Calculated properties

bare tungsten(110), tetrakis(dimethylamido)hafnium adsorbed on a full inhibitor layer of hexafluoroacetylacetone (enol) (bound by Hhfac → C5HO2F6* + ½ H2; 2.0 per nm²), less one molecule per cell,, surface cell area 1.48 nm² by r²SCAN+rVV10 → shortest hydrogen–tungsten distance, from the molecule to the surface 2.07 Å, h(Hf) of the precursor above the uppermost heavy atom of the unperturbed layer 1.1 Å, Bader charge of the adsorbate 0.18 e